r2SCAN run on GaN, Mn incorporated on the Ga sublattice complexed with Si incorporated on the Ga sublattice (Mn_Ga–Si_Ga), charge +1, Cs symmetry, local vibrational mode: the 8th highest of 8, in a phonon gap finished: angle between the c axis and the displacement of the defect Si atom = 57 °